First-principles data

According to r2SCAN+D3(BJ), Pd substituting for Cu in CuSiO3 (Pmma) (1 in 6) (remark: not the ground state) has a net spin magnetisation per cell of 5 μ_B and a max. atomic spin moment m_s of 0.727 μ_B.

At the SOGGA level, a Co-for-Ag substitution (Co_Ag) in rhombohedral AgNiTe2 (R-3m, No. 166) (on 1 of 7 sublattice sites) shows a density of states within about 0.4 eV of the Fermi energy of 0.539 states/eV per atom.

According to DFT (LDA), orthorhombic ordered Sn0.4Ge0.3Si0.3 (Imm2, No. 44) has a density of states within about 0.4 eV of the Fermi energy of 0.073 states/eV per atom, an arithmetic mean of the Voigt and Reuss shear moduli of 40.87 GPa, an isotropic Young's modulus in the Voigt–Reuss–Hill (VRH) scheme of 101.2 GPa, a ν_VRH of 0.237 and a Vickers hardness predicted by an empirical model of 6.172 GPa.

According to MACE-MPA-0+D3(BJ) (machine-learned potential), a sheet of dehydroxylated pyrophyllite (Al2Si4O11) (P-1) (1 layer) has an energy of cleavage of 0.23 J/m^2.